First-principles data

WFe3 [P4/mmm] by r2SCAN -> mass density 11.60 g/cm^3, ⟨d_NN⟩ 2.511 angstrom, unit-cell parameter a 2.915 angstrom, unit cell dimension c 5.920 angstrom, average of the 12 shortest interatomic distances from the Fe site 2.644 angstrom